We ran r2SCAN+rVV10 on the reaction B-O + HF → B-F + H-O of one molecule with one B-O bond in BPSG oxide with atomic ratios B/Si = 3/14 and P/Si = 2/14 (simulation cell Si₂₈B₆P₄O₇₅) (at one 1.37 Å bond picked for a low transition state, with the attacked B bonded to 3 O, and the leaving O to 1 B and 1 Si at an angle of 127° to the bond) (remark: this method missed its lab check on reaction energies; the glass is a bond-switching model) and found that its free energy of reaction (each gas at 1 bar, 25 °C) is -0.11 eV, its free energy of reaction (each gas at 1 bar, 400 °C) is 0.44 eV and its free energy of reaction (each gas at 1 bar, 900 °C) is 1.14 eV.
When the reaction B-O + NH3 → B-NH2 + H-O of one molecule with one B-O bond in borosilicate glass with four B to 15 Si (modelled as Si30B8O72) (at one 1.36 Å bond picked as typical, with the attacked B bonded to 3 O, and the leaving O to 1 B and 1 Si at an angle of 143° to the bond) is calculated with r2SCAN+rVV10 (remark: this method missed its lab check on reaction energies; the glass is a bond-switching model), the free energy of reaction (each gas at 1 bar, 25 °C) is 0.74 eV, the free energy of reaction (each gas at 1 bar, 400 °C) is 1.36 eV and the free energy of reaction (each gas at 1 bar, 900 °C) is 2.14 eV.